Computed values

amorphous SiO<sub>2</sub> with a surface OH density of 4.1 nm⁻², band of the antisymmetric Si-O stretch of O bonded to C and Si (mixed with the O-C stretch of CH3 bonded to O; one mode per cell) at the reacting site after the step O-H* + SiPh(OMe)3 → O-SiPh(OMe)2* + MeOH, 1.5 nm² cell
functional: rev-vdW-DF2
remark: one small patch, and a learned potential made the glass; the product may have lower forms
average length of the stretching bonds: 1.644 angstrom

hydrogen-covered (100) face of Si<sub>0.5</sub>Ge<sub>0.5</sub> (2×1 phase, one H bound to each dimer atom), band of the Hf-Si stretch of Si bonded to three Ge and Hf (mixed with the motion of the slab's own bonds; one mode per cell) at the reacting site after the step Si-H* + HfCl4 → Si-HfCl3* + HCl, 1.2 nm² cell
functional: r²SCAN+rVV10
remark: one random arrangement of the alloy; the product may have lower forms
average length of the stretching bonds: 2.638 angstrom
axial component of the bond's Cartesian interatomic force constant: 7.6 eV/Å²

otherwise H-covered Si(110), band of the Si-H stretch of SiH bonded to three Si (4 modes per cell) beside the reacting site before the step SnCl4(g) → SnCl3* + Cl* (at two bonded surface atoms (bare Si and bare Si)), 1.3 nm² cell
functional: r²SCAN+rVV10
average length of the stretching bonds: 1.495 angstrom
axial component of the bond's Cartesian interatomic force constant: 15.8 eV/Å²

β-phase Si<sub>3</sub>N<sub>4</sub> (10-10) surface with areal densities of 4.5 NH<sub>2</sub>/nm² and 4.5 NH/nm², band of the Si-N stretch of NH2 bonded to Si (2 modes per cell) at the reacting site before the step N-H* + SiMe3(NMe2) → N-SiMe3* + HNMe2, 1.3 nm² cell
functional: r²SCAN+rVV10
average length of the stretching bonds: 1.729 angstrom
axial component of the bond's Cartesian interatomic force constant: 19.7 eV/Å²

(2×2)-O/Ru(0001), 0.25 ML in hcp hollow sites, band of the antisymmetric C-H stretch of CH3 bonded to N (the 2nd highest in wavenumber of 3 such; 2 modes per cell) at the reacting site after the step Hf(NMe2)4 → Hf(NMe2)3* + NMe2*, 1.0 nm² cell
functional: DFT-PBEsol
remark: the product may have lower forms
average length of the stretching bonds: 1.111 angstrom

hydroxylated m-HfO<sub>2</sub>(-111) with 2.3 terminal and 2.3 bridging OH groups per nm², band of the symmetric Mo-F stretch of F bonded to Mo (one mode per cell) at the reacting site after the step O-H* + MoF6 → O-MoF5* + HF, 1.3 nm² cell
functional: DFT-PBEsol
remark: other bonds also changed, which the equation doesn't show; the product may have lower forms
average length of the stretching bonds: 1.843 angstrom

Ir(111) with no preadsorbed species, band of the C-C stretch of CH3 bonded to C (2 modes per cell) at the reacting site before the step ZnEt* → Zn* + Et* (earlier: ZnEt2 dissociates at its bond to Et), 1.0 nm² cell
functional: r²SCAN+rVV10
average length of the stretching bonds: 1.519 angstrom

amorphous InGaZnO<sub>4</sub> with a surface OH density of 6.9 nm⁻², band of the Ga-O stretch of O bonded to Ga and Si (one mode per cell) at the reacting site after the step O-Si(SiCl3)Cl2* + H2O → O-Si(SiCl3)Cl(OH)* + HCl (earlier: Si2Cl6 binds at O-H and loses Cl as HCl; SiCl3 = trichlorosilyl), 1.2 nm² cell
functional: DFT-PBEsol
remark: one small patch, and a learned potential made the glass; another conformer than in r2SCAN+rVV10; the product may have lower forms
average length of the stretching bonds: 1.802 angstrom